Calculated properties

[HSE06] InMg3SbTe4Zn (Cm, #8): volume per atom = 33.2 Å³/atom
[r2SCANh] Ba3F3N (P2_1/m, #11): volume per atom = 22.7 Å³/atom